First-principles data

| compound | space group | functional | formation energy [eV/atom] |
|---|---|---|---|
| orthorhombic HfMoNiGa₅ | #25 | DFT-PBEsol | -0.3 |